[r2SCAN+U] LiMnPO4 (Cmcm): theoretical band gap = 4.36 eV
[an optimally tuned hybrid with spin-orbit coupling] spinel CdS₄Y₂: theoretical band gap = 2.72 eV